Task: estimate the transition-state theory on r²SCAN+rVV10 result for the reaction [C5H14NSi]* + Ru(dmpd)2 → dmpd* + [C5H14NSi]Ru(dmpd)* (Ru(dmpd)2 = bis(2,4-dimethylpentadienyl)ruthenium) at a full inhibitor layer of (dimethylamino)trimethylsilane (bound by SiMe3(NMe2) → SiC5H14N* + ½ H2; 1.9 per nm²) on clean ruthenium (0001) surface (1.57 nm² cell, gas at 10 Pa) (remark: not checked against measurements; from a constrained structure, not a true saddle; the final products' energy is unknown; with estimated vibrations).
Answer: log10 of the site-normalized net reaction rate in s⁻¹ at 150 °C, with competing channels neglected -38.1, log10 of the site-normalized net reaction rate in s⁻¹ at 250 °C, with competing channels neglected -31.4 and log10 of the site-normalized net reaction rate in s⁻¹ at 350 °C, with competing channels neglected -26.7

Task: estimate the transition-state theory on rev-vdW-DF2//r²SCAN+rVV10 result for the reaction O-[C3H9Si]* + Mo(NtBu)2(NMe2)2 → O-Mo(NtBu)2(NMe2)* + [C3H9Si]NMe2 (Mo(NtBu)2(NMe2)2 = bis(tert-butylimido)bis(dimethylamido)molybdenum) at a full inhibitor layer of (dimethylamino)trimethylsilane (bound by SiMe3(NMe2) + H* → SiC3H9* + C2H7N; 2.7 per nm²), less one molecule per cell, on amorphous Al2O3 surface bearing 7.2 OH groups per nm² (1.11 nm² cell, gas at 10 Pa) (remark: not checked against measurements; crowded by its periodic images; one patch of a glass that a learned potential made; the slab has a lower form; with estimated vibrations).
Answer: log10 of the site-normalized net reaction rate in s⁻¹ at 150 °C, with competing channels neglected -15.6, log10 of the site-normalized net reaction rate in s⁻¹ at 250 °C, with competing channels neglected -13.7 and log10 of the site-normalized net reaction rate in s⁻¹ at 350 °C, with competing channels neglected -12.4

Task: estimate the transition-state theory on rev-vdW-DF2//r²SCAN+rVV10 result for the reaction Ru(C6H6)(chd) → RuC12H14(H)* (in which its Ru-C bond parts, with what it took from the surface in brackets; Ru(C6H6)(chd) = (benzene)(1,3-cyclohexadiene)ruthenium) on H-passivated Si(100)-2×1 with each dimer atom bonded to one H (1.18 nm² cell, gas at 10 Pa) (remark: this method missed its lab check on sticking probabilities; a lower path may exist; the product can fall back, so it assumes a further step that takes 1 s; with estimated vibrations).
Answer: log10 of the site-normalized net reaction rate in s⁻¹ at 150 °C, with competing channels neglected -11.4, log10 of the site-normalized net reaction rate in s⁻¹ at 250 °C, with competing channels neglected -12.1, log10 of the site-normalized net reaction rate in s⁻¹ at 350 °C, with competing channels neglected -12.6 and log10 of the site-normalized net reaction rate in s⁻¹ at 450 °C, with competing channels neglected -12.9

Q: What does transition-state theory on ωB97M-V//r²SCAN+rVV10 give for the reaction O-H* + butanal → O-(butanal·H)* on methylated amorphous SiO2 with 2.8 Si-CH3/nm² and 1.4 OH/nm² (model of SiOCH) (1.45 nm² cell, gas at 10 Pa) (remark: r2SCAN+rVV10 missed its lab check on sticking probabilities; one patch of a glass that a learned potential made; the product can fall back, so it assumes a further step that takes 1 s; the slab may have a lower form)?
A: The log10 of the site-normalized net reaction rate in s⁻¹ at 150 °C, with competing channels neglected is -13.6, the log10 of the site-normalized net reaction rate in s⁻¹ at 250 °C, with competing channels neglected is -11.2, the log10 of the site-normalized net reaction rate in s⁻¹ at 350 °C, with competing channels neglected is -9.6 and the log10 of the site-normalized net reaction rate in s⁻¹ at 450 °C, with competing channels neglected is -9.4.